{"compound": "Ca2SnO4", "space_group": "Pbam", "method": "DD-r²SCANH with spin-orbit coupling", "excess of the least direct gap over the band gap by DD-r2SCANH [eV]": 0.12}
{"compound": "SrGe7P10", "space_group": "P1", "method": "DD-r²SCANH with spin-orbit coupling", "excess of the least direct gap over the band gap by DD-r2SCANH [eV]": 0.24}
{"compound": "cubic SrTiO3", "space_group": "Pm-3m", "method": "DD-r²SCANH with spin-orbit coupling", "excess of the least direct gap over the band gap by DD-r2SCANH [eV]": 0.34}
{"compound": "Ba2Sn3S8", "space_group": "C2/m", "method": "DD-r²SCANH with spin-orbit coupling", "excess of the least direct gap over the band gap by DD-r2SCANH [eV]": 0.21}
{"compound": "CdZn2O3", "space_group": "Cc", "method": "DD-r²SCANH with spin-orbit coupling", "excess of the least direct gap over the band gap by DD-r2SCANH [eV]": 0.00}
{"compound": "MgCd4O5", "space_group": "I4/m", "method": "DD-r²SCANH with spin-orbit coupling", "excess of the least direct gap over the band gap by DD-r2SCANH [eV]": 1.24}
{"compound": "Rb2Ag2ZrS4", "space_group": "C222", "method": "DD-r²SCANH with spin-orbit coupling", "excess of the least direct gap over the band gap by DD-r2SCANH [eV]": 0.47}
{"compound": "Cs2ZrGe3O9", "space_group": "P63/m", "method": "DD-r²SCANH with spin-orbit coupling", "excess of the least direct gap over the band gap by DD-r2SCANH [eV]": 0.15}
{"compound": "As2O5", "space_group": "P212121", "method": "DD-r²SCANH with spin-orbit coupling", "excess of the least direct gap over the band gap by DD-r2SCANH [eV]": 0.00}
{"compound": "CuZn2GaS4", "space_group": "I-42m", "method": "DD-r²SCANH with spin-orbit coupling", "excess of the least direct gap over the band gap by DD-r2SCANH [eV]": 0.00}
{"compound": "Ca2MgSi2O7", "space_group": "P-421m", "method": "DD-r²SCANH", "excess of the least direct gap over the band gap by DD-r2SCANH [eV]": 0.51}
{"compound": "1T-ZrSe2", "space_group": "P-3m1", "method": "DD-r²SCANH with spin-orbit coupling", "excess of the least direct gap over the band gap by DD-r2SCANH [eV]": 0.76}